tetragonal TaTiSrKN4 (space group No. 129) was studied in HSE, where its computed Eg equals 1.34 eV.
rhombohedral W6KTe8 (space group No. 148) was studied in r²SCAN, where its mean atomic volume equals 26.7 Å3/atom.